- Ni6Al2C (Fm-3m, cubic): DFT (r2SCAN) net moment 0.00 μB/atom
- NbFeSn (F-43m, cubic): DFT (r2SCAN) density 8.09 g/cm³, energy above competing phases 86 meV/atom, cohesive energy 4.81 eV/atom, states at Fermi level 0.34 per eV per atom